Simulation summary

hexagonal Y2In (112) surface (space group P6_3/mmc) | r2SCAN | surface energy: 1.13 J/m2
orthorhombic Ag4Bi2O5 (space group Pnna) | r2SCAN+rVV10 | energy of formation: -0.70 eV/atom